First-principles data

Formula & Symmetry & Method & Remark & Highest zone-center phonon [cm-1] \\
\hline
TiNb$_{2}$Ga$_{2}$ & P4/mbm & GGA-PBEsol & without LO-TO splitting & 316 \\
Ti$_{3}$Pd$_{2}$ & P4/mmm & MACE-MPA-0 (machine-learned potential) & without LO-TO splitting & 256 \\
Fe$_{4}$Co$_{4}$Ni$_{5}$ & I4/m & PET-OMat-S (machine-learned potential) & without LO-TO splitting & 268 \\
YNi$_{4}$ZnSn$_{2}$ & R-3m & GGA-PBEsol & without LO-TO splitting & 252 \\